Calculated properties

Au1 Ga3 Sr1 in I4mm was studied in DFT-r2SCAN, where its R at λ = 450 nm equals 52 %, its R at λ = 550 nm equals 57 %, its R at λ = 633 nm equals 67 % and its R at λ = 650 nm equals 68 %.

Ir1 S5 Y6 in C2/m was studied in DFT-r2SCAN, where its Drude plasma frequency equals 2.26 eV, its root mean square (RMS) electron velocity on the Fermi surface equals 2.63 ×10⁵ m/s, its ρ0λ product equals 26.8 ×10⁻¹⁶ Ω m², its minimum plasma frequency equals 1.98 eV, its maximum plasma frequency equals 2.40 eV and its electrical resistivity times electron mean free path (ρ·λ) for transport along the best axis equals 23.6 ×10⁻¹⁶ Ω m².